Calculated properties

Formula	Space group	Method	Result
NpY₂La₃N₆	C2/m	r2SCAN	electron occupation of the 6d subshell per neptunium atom 1.7; normalized first moment of the occupied Np 6d projected density of states about E_F -3.17 eV; electron occupation of the 5f subshell per neptunium atom 3.8; normalized first moment of the occupied Np 5f projected density of states about E_F -1.28 eV; electron occupation of the 2p subshell per nitrogen atom 4.0; normalized first moment of the occupied N 2p projected density of states about E_F -2.79 eV
BiAuEuSr	F-43m	HSE06	computed band gap 0.3 eV